When a threefold-coordinated Si atom with one dangling bond and three O neighbours, near the interface between SiO2 and Si(001) (3.1 Å into the amorphous SiO2 from interface 1, total charge 0, reaction: Si• + NH3 → Si-NH2 + H) is calculated with LC-ωPBE (remark: one path at one site in one model; the bonds that change differ from those named; the products have a lower arrangement; not checked against measurements), the energy of the reaction-path end point relative to the neutral dangling bond and NH3 at infinite separation is -0.25 eV.